First-principles data

At the HSE06 level, the Si-vacancy pair (Si_As–V_As) in zinc blende GaAs (space group F-43m, No. 216) (charge -1, spin 1/2, about C1 symmetry, nucleus: Ga with 4 As at 2.45 to 2.46 Å, 4.13 Å from the atom with the most spin) (remark: this charge is never the stable one; the isotropic part lacks core polarization) shows an isotropic ⁶⁹Ga hyperfine coupling a of 148 MHz and an axial ⁶⁹Ga hyperfine coupling b (A∥ = a + 2b) of 6.14 MHz. At the HSE06 level, Ge on Hf's site near the interface of monoclinic HfO2(001) on amorphous SiO2 (0.5 Å into the monoclinic HfO2 from interface 2, at a site bonded to 7 O) (remark: one site in one model; a metastable level; this method missed its lab check) shows a transition level above valence band of amorphous SiO2 (-1/-2) of 4.38 eV and a transition level below conduction band of amorphous SiO2 (-1/-2) of 3.09 eV. According to PBEsol, the band of the Si-C stretch of CH3 bonded to Si (mixed with the symmetric Si-N stretch of NH bonded to two Si; one mode per cell) at the reacting site after the step N-H* + SiMe3Cl → N-SiMe3* + HCl on (0001) face of beta-Si₃N₄ carrying 6.0 NH₂ sites and 6.0 NH sites per nm² (1.5 nm² cell) (remark: the product may have lower forms) has a mean length of the stretching bonds of 1.878 Å. According to r²SCAN+rVV10, a Ga dangling bond (backed by two As and one O) near the interface of Al2O3 on Ga-terminated GaAs(001) (0.5 Å into the GaAs from interface 2, the lower cation-terminated (001) face of GaAs against Al2O3, total charge 0, reaction: Ga• + HF → Ga-F + H) (remark: one path at one site in one model; the released atom ends up bonded, not free; the top is that of the reactants' approach, before the bond breaks; not checked against measurements) has an energy of the transition state relative to the neutral dangling bond alone and HF in the gas of -0.06 eV. According to r2SCAN, an O atom (neighbours Ga at 1.81 Å (which has 4 O), Zn at 1.93 Å (4 O), Zn at 1.95 Å (4 O); 2.73 Å from the defect) at an O vacancy with one H 3.6 Å away (charge -1; as H on metal; the missing O was bonded to 1 Ga and 3 Zn; the metals nearest to the vacant site are Zn at 1.2 Å, Ga at 1.6 Å, Zn at 2.4 Å, Ga at 3.0 Å and Ga at 3.5 Å) in a-InGaZnO (In:Ga:Zn = 1:3:2) (remark: not checked against measurements; a learned potential made the glass; metals trap two of the electrons, and in HSE06 such forms are almost never as stable as charge +1; without the cell's charged background, about 0.2 eV higher per unit of positive charge; with the core hole its sign may differ) has an initial-state O 1s binding-energy shift (relative to its element's mean in the defect-free film) of -0.71 eV and an initial-state O 1s binding-energy shift (relative to the same atom without the defect) of -1.07 eV. At the HSE06 level, B on Ga's site next to Sc on Ga's site in wurtzite GaN (space group P63mc) (charge +1, spin 1/2, about Cs symmetry, nucleus: Ga with 4 N at 1.92 to 1.94 Å, 1.94 Å from the atom with the most spin, mean of 2 alike) shows a quadrupole coupling eQVzz/h of ⁶⁹Ga of 13.1 MHz, a field-gradient asymmetry η of 0.66, a net spin on the atom (in its Voronoi cell) of -0.005 electrons, a net s spin on the atom (in its PAW sphere) of -0.006 electrons, a net p spin on the atom (in its PAW sphere) of -0.010 electrons and a net d spin on the atom (in its PAW sphere) of 0.009 electrons. At the r²SCAN on r²SCAN+rVV10 geometries level, a surface Ni atom (bonded to 6 Si, and to Ti of the adsorbate; 1.5 Å below the adsorbate-free surface's top heavy atom; one of 2 alike) beside intact adsorbed TiI4 on NiSi(010) (clean surface, Pnma indexing, b = shortest axis) (coverage 0.89 per nm²) (remark: the thin slab distorts; the surface is metastable, as it has a lower form; partly dissociated, with a bond stretched by over 18%; at best metastable, as a reacted form is lower) shows a Bader charge of Ni (ground state) of -0.45 e, a Bader charge of Ni (with the core hole, counting its charge) of -0.06 e and a range of the initial-state Ni 2p3/2 shifts over the like atoms (highest less lowest) of 0.12 eV. At the PBEsol ΔSCF on r²SCAN geometries level, a Ru atom (bonded to 1 O at 1.93 Å and 9 Ru at 2.55 to 2.77 Å; bonded to the added O; 4.1 Å into the electrode from the electrode's other outer plane) at interstitial O (3.5 Å into the electrode from the electrode's outer plane) in a stack of Ru(0001)/amorphous SiO₂/Ru(0001) with an excess of 1.1 O atoms nm⁻² (remark: atoms' shifts narrowly missed their lab check; one small model of the interface) shows a core-level Ru 3d binding-energy shift (relative to the same atom without the defect) of 0.23 eV, an initial-state part of the Ru 3d shift (relative to the same atom without the defect) of 0.26 eV and a final-state (screening) part of the Ru 3d shift (relative to the same atom without the defect) of -0.03 eV. At the RPBE//r²SCAN+rVV10 level, the reaction Sn(TMEDA)* + 4 F* → Sn vacancy + SnF4(TMEDA)(g) (TMEDA = tetramethylethylenediamine) at a top Sn atom (originally bonded to 5 O and 1 F) on fluorinated rutile SnO₂(110) slab with 9.3 surface F per nm² (1.29 nm² cell) (remark: not checked against measurements; a state may be metastable; its electronic state is in doubt; sensitive to the slab's thickness) shows a desorption energy of the etch product of -0.38 eV. At the r2SCAN level, an extra Ni atom in hydrogenated amorphous silicon carbide (SiC:H) with 42% H (charge +1, mean over cells' lowest sites) (remark: the glass is a bond-switching model) shows a net spin moment of 1 μB. At the PBEsol on HSE06 geometries level, the Al-Sn pair (Al_C–Sn_C) in C (space group Fd-3m, No. 227) (charge 0, spin 1/2, about Cs symmetry) shows a net spin on all the Al atoms of 0.03 electrons, a net spin on all the C atoms of 0.95 electrons and a net spin on all the Sn atoms of 0.02 electrons. According to r²SCAN on r²SCAN+rVV10 geometries, an O atom (in C5H8InO3; bonded to H and In, and to In of the surface; donating an H bond to O) of the adsorbed product of the step O-In(acac)2* + H2O → O-In(OH)(acac)* + Hacac (earlier: In(acac)3 binds at O-H and loses acac as Hacac) on amorphous InGaZnO4 with 6.9 OH per nm² (coverage 0.86 per nm²) (remark: one small patch, and a learned potential made the glass; the surface is metastable, as it has a lower form; the product may have lower forms) has a Bader charge of O (ground state) of -1.36 e, a Bader charge of O (with the core hole, counting its charge) of -1.01 e and an adsorbate's gain of Bader electrons with the core hole (which overstates the charge transfer) of 0.27. At the harmonic transition-state theory on r²SCAN+rVV10//rev-vdW-DF2 level, the reaction Rh(CO)* → Rh* + CO* on Si-terminated MnP-type RhSi(011) (axes b < a < c) precovered with 2.5 Cl per nm² (1.58 nm² cell) (remark: the same calculation in rev-vdW-DF2 missed its lab check on clean surfaces' barriers) shows a log10 of the forward rate constant in s⁻¹ (200 °C) of -3.7, a log10 of the forward rate constant in s⁻¹ (300 °C) of -0.9, a log10 of the forward rate constant in s⁻¹ (400 °C) of 1.1 and a log10 of the backward rate constant in s⁻¹ (300 °C, per site at unit coverages) of 6.6. According to TASK on r²SCAN geometries, Nb-substituted R3m InGaZnO₄ (In-site fraction 6.25%, dopant density 7.7×10²⁰ cm⁻³) (crystal with Ga and Zn in separate layers, periodic array of neutral dopants, at the undoped r2SCAN lattice, site symmetry 3m, no spin-orbit coupling) (remark: the same calculation in HSE06 missed its lab check; another form is close in energy, and other methods may prefer it; the band is ill-defined, so it's taken as rigid; dopant states pin the Fermi level, so the carrier count is an estimate) has a Fermi level above the valence band edge of 3.534 eV and a rise of the absorption edge of 0.867 eV. At the LC-ωPBE-D3(BJ)/SMD//B3LYP-D4 level, the cleavage of the Al-O bond in Al(OH)₂(H₂O)-OSi(OH)₃ (a model cluster for Al silicate) by aqueous HF (3 further explicit waters, etchant at 1 mol/L, a path on which the metal first binds the new group) (remark: this method missed its lab check; includes the metal's uptake of water; the metal may hold too few waters; forms with a further bridge, which can be much lower, were left out) shows a Gibbs energy of the product complex relative to the separated reactants (25 °C) of -31.2 kJ/mol. According to DD-r²SCAN + one-dimensional multiphonon theory with HSE06 coupling, substitutional Ru on the Ga site in CuAu-I ordered In₀.₅Ga₀.₅As (net spin 0 μB at charge +1 and 1 μB at charge 0) (remark: such values missed their lab check badly, and real capture can be far faster) has a direct multiphonon capture cross-section at 300 K (hole capture at charge 0) of 3.7e-16 cm².